Within LDA, tetragonal (P42/nmc) ZrO2 co-doped with Y on 6.25% and Sc on 6.25% of the cation sites, with compensating vacancies on 3.12% of the O sites (no applied stress, one SQS realization with cell contents Zr28Y2Sc2O62) (remark: the same calculation in r2SCAN+rVV10 missed its lab check; a more distorted form of the stress-free polar phase is lower) is found to have an E − E_Pca2_1 of -42.4 meV per formula unit. Within LAK on r²SCAN geometries, a Zn atom (bonded to 5 O at 2.01 to 2.14 Å) in amorphous In-Ga-Zn-O (In:Ga:Zn = 5:1:3) (quenched structure 2, no defects) (remark: such values missed their lab check; a learned potential made the glass) is found to have a ⁶⁷Zn quadrupolar coupling constant C_Q of 16.3 MHz. Within HSE06 on r²SCAN geometries, an O atom (bonded to 2 In and 1 Zn; 3.89 Å from the defect) at interstitial H (charge -1; as a hydroxyl; nearest metals In at 2.4 Å, Zn at 2.6 Å, In at 2.8 Å, In at 2.8 Å and In at 3.1 Å) in amorphous In-Ga-Zn-O (In:Ga:Zn = 4:1:1) (remark: such values missed their lab check; a learned potential made the glass; metals trap two of the electrons, and in HSE06 such forms are almost never as stable as charge +1; includes a lasting rearrangement of the glass) is found to have a ¹⁷O QCC (C_Q) of 4.61 MHz. The etch step Cl2(g) → Cl (held as an anion, near the surface but with no covalent bond to it) + Cl (on a further Si and a further Si), with the surface's Si-Si parted (the first reaction of Cl2 near the Si-Si back bond of (*Si)SiCl3; once the site has reacted with 2 Cl2) on Si(100)-(2×1) slab fully Cl-capped at the dimers, one Cl per dimer atom (1.18 nm² surface cell) was studied in RPBE//r²SCAN+rVV10 (remark: r2SCAN+rVV10 missed its lab check on barriers; a higher saddle may lie on the way; another bond may react more easily; includes the strain of a crowded layer), where its activation barrier relative to the adsorbed state equals 1.51 eV, its ΔETS (relative to the separated reactants) equals 1.66 eV, its Eb,rev equals 0.26 eV and its Ea,overall (largest rise from any state to a later one) equals 1.66 eV.